* MoCo2Rh [Cmcm]: r²SCAN with spin–orbit coupling MCA constant 0.27 MJ/m³, magnetocrystalline anisotropy (MCA) 0.042 meV per magnetic atom
* Ca<sub>3</sub>Bi<sub>2</sub>Te<sub>6</sub> [R-3m], neutral V<sub>Bi</sub> defect, Bi-rich: r²SCAN+rVV10 formation energy before geometry optimization 2.80 eV
* ScCr<sub>2</sub>Ga<sub>4</sub> [I4/mmm]: r²SCAN with spin–orbit coupling orbital magnetic moment of chromium with spins along c -0.011 μB, Cr orbital moment for magnetization along the a axis -0.015 μB
* ordered W<sub>0.5</sub>Mo<sub>0.5</sub>S<sub>2</sub> [P-6m2], holes: HSE06 with spin–orbit coupling peak thermoelectric power factor per relaxation time at 600 K for a thermopower magnitude of 100 μV/K or more 8.8 ×10¹⁰ W/(m K² s), peak thermoelectric power factor per relaxation time at 900 K for a thermopower magnitude of 100 μV/K or more 19 ×10¹⁰ W/(m K² s)
* GaSb(100)/InAs(100) interface, lattice match 3: r²SCAN+rVV10 work of separation 1.73 J m-2, dipole-induced energy shift at the interface 0.02 eV
* Ti2CrMn5B2 [P4/mbm]: r²SCAN with spin–orbit coupling Cr orbital moment for magnetization along the a axis -0.011 μB
* BiF<sub>3</sub>(100) grown on BaO<sub>2</sub>(110): r²SCAN+rVV10 with HSE06 band edges (remark: this method missed its lab check) conduction band offset (BiF<sub>3</sub> relative to BaO<sub>2</sub>) -1.10 eV
* Tl2RuCl6 [I4/mmm]: r²SCAN with spin–orbit coupling MCA constant -4.27 MJ/m³, magnetocrystalline anisotropy (MCA) -6.0 meV per magnetic atom
* Ti<sub>2</sub>Co<sub>3</sub>In [P-3m1]: r²SCAN with spin–orbit coupling MCA constant -0.044 MJ/m³, magnetocrystalline anisotropy (MCA) -0.0076 meV per magnetic atom
* kagome CoSn: r2SCAN Co 3d partial density of states at the Fermi level per eV per Co atom 0.70, Sn 5s partial density of states at the Fermi level per eV per Sn atom 0.033, Sn 5p partial density of states at the Fermi level per eV per Sn atom 0.24
* CaO<sub>3</sub> [Aea2], temperature: 300 K: r2SCAN four-phonon scattering as a percentage of all scattering of heat-carrying phonons 26, percentage of lattice thermal conductivity from wave-like tunnelling 9
* W<sub>2</sub>MoTe<sub>2</sub>S<sub>4</sub> [P3m1]: r²SCAN+rVV10 shifted to the HSE06 gap direct optical absorption onset E<sub>onset</sub> at 10 μm⁻¹ 1.55 eV